{"formula": "alpha-GeSe", "sg": "Pnma, orthorhombic", "case": "-4.5% [001] uniaxial strain", "xc": "rev-vdW-DF2", "directionally averaged hole effective mass (harmonic mean) [mₑ]": 0.250, "uniaxial normal stress (compression negative) [GPa]": -0.896}
{"formula": "V3Fe3Sn2", "sg": "P-6m2", "xc": "PET-OMat-S (machine-learned potential)", "atomic volume [Å3/atom]": 14.7}
{"formula": "CaCdIn10", "sg": "P6/mmm, hexagonal", "xc": "PBE", "remark": "doubtful", "density of states N(E) averaged over approximately EF ± 0.4 eV [states/eV per atom]": 0.467}
{"formula": "CrMoO6", "case": "freestanding sheet", "xc": "HSEsol", "remark": "doubtful", "electron affinity (EA) [eV]": 7.43}
{"formula": "ordered W0.75Mo0.25O3", "sg": "P4, tetragonal", "case": "(100) plane strained biaxially by -3.6%", "xc": "PBEsol", "unit-cell edge length c [angstrom]": 7.599, "theoretical density [g cm⁻³]": 6.839, "mean nearest-neighbor separation [angstrom]": 1.827, "shortest W–X distance (X in the first shell) [angstrom]": 1.761, "maximum first-shell bond length around tungsten [angstrom]": 1.911, "relative change in the (100) interplanar spacing [%]": 1.318}
{"formula": "ZrS2", "sg": "Pca21, orthorhombic", "case": "+0.75% [100] uniaxial strain", "xc": "PBEsol", "a-axis length [angstrom]": 6.424, "lattice parameter b [angstrom]": 5.997, "unit-cell edge length c [angstrom]": 6.069, "theoretical density [g cm⁻³]": 4.414, "mean nearest-neighbor separation [angstrom]": 2.519, "shortest Zr–X distance (X in the first shell) [angstrom]": 2.476, "observed": "unstrained ZrS2 (hexagonal, P-3m1): density 3.82 g/cm³ (298 K)"}
{"formula": "CrIr3", "sg": "Pm-3m, cubic", "xc": "LDA", "total magnetic moment per atom [Bohr magnetons per atom]": 0.26}
{"formula": "anatase TiO2", "sg": "I41/amd", "case": "-2.4% uniaxial strain along [001]", "xc": "Buckingham (force field)", "lowest Γ-point phonon frequency excluding acoustic modes (imaginary reported as negative) [cm^-1]": 229.9}